{"formula": "N_O defect near the interface of SiO2 with the polar faces of Al0.25Ga0.75N", "case": "5.6 Å deep in a-SiO2 beyond interface no. 1 (metal-polar Al0.25Ga0.75N(0001)), site bound to 2 Si", "xc": "HISS", "remark": "one site in one model; shallow levels aren't counted", "q(E_F = E_VBM), Al0.25Ga0.75N [e]": 1, "stable defect charge state at E_F = E_C of Al0.25Ga0.75N [e]": -1}
{"formula": "Se atom taking the place of an N dangling-bond atom backed by two Si and one Al, near the interface of Si3N4 deposited on polar-face Al0.25Ga0.75N", "case": "1.1 Å on the a-Si3N4 side of interface 1, Al0.25Ga0.75N(0001) metal face", "xc": "HSE06 hybrid DFT", "remark": "one site in one model; shallow levels aren't counted; the defect moves or rebonds away from this site; the carrier is trapped on other atoms nearby", "q(E_F = E_VBM), Al0.25Ga0.75N [e]": 2, "stable defect charge state at E_F = E_C of Al0.25Ga0.75N [e]": 0.00}
{"formula": "H interstitial near the Al2O3/Al0.25Ga0.75N(0001) interface", "case": "depth 5.1 Å in amorphous Al2O3 from interface 1 (Ga-polar (0001) Al0.25Ga0.75N/a-Al2O3), q = +1: bonded to 1 O, q = -1: bonded to 2 Al", "xc": "HSE06 hybrid DFT", "remark": "one site in one model; shallow levels aren't counted; its depth differs with its charge", "q(E_F = E_VBM), Al0.25Ga0.75N [e]": 1, "stable defect charge state at E_F = E_C of Al0.25Ga0.75N [e]": -1}